{"compound": "intermetallic Ca4La", "space_group": "R-3m, no. 166", "method": "HSE06", "mean density of states in a window of roughly ±0.4 eV centred on E_F [states/eV per atom]": 1.057}
{"compound": "intermetallic SrInSn4", "space_group": "Immm, no. 71", "system": "neutral vacant Sr site, calculated in a cell of 24 atoms", "method": "r2SCAN+SOC", "mean density of states in a window of roughly ±0.4 eV centred on E_F [states/eV per atom]": 0.432}
{"compound": "Hf3TiBi2P2 (hafnium titanium bismuth phosphide)", "space_group": "P3m1, no. 156", "method": "TASK", "mean density of states in a window of roughly ±0.4 eV centred on E_F [states/eV per atom]": 0.301}
{"compound": "HfTiZnGa", "space_group": "I-4m2", "method": "WC", "mean density of states in a window of roughly ±0.4 eV centred on E_F [states/eV per atom]": 0.782}
{"compound": "Mn3Al9Ga", "space_group": "Cc", "system": "far pair", "method": "HISS", "mean density of states in a window of roughly ±0.4 eV centred on E_F [states/eV per atom]": 0.302, "DOS spin polarization near E_F [%]": -2.66, "M_tot per cell [μB]": 17.36, "largest atomic spin magnetic moment [μB]": 3.389}
{"compound": "IrNi2Sb6 (iridium nickel antimonide)", "space_group": "P-31m, no. 162", "system": "Pt at the Ni position, substitution level 1/6", "method": "PBEsol", "mean density of states in a window of roughly ±0.4 eV centred on E_F [states/eV per atom]": 0.335}
{"compound": "LaZnSi (lanthanum zinc silicide)", "space_group": "P6_3/mmc, no. 194", "system": "neutral vacant Zn site, calculated in a cell of 24 atoms", "method": "LDA", "mean density of states in a window of roughly ±0.4 eV centred on E_F [states/eV per atom]": 0.638}
{"compound": "intermetallic Ba3Au2In7", "space_group": "C2/m, no. 12", "system": "neutral vacant Ba site (16-fold site), calculated in a cell of 36 atoms", "method": "PBEsol", "mean density of states in a window of roughly ±0.4 eV centred on E_F [states/eV per atom]": 0.494}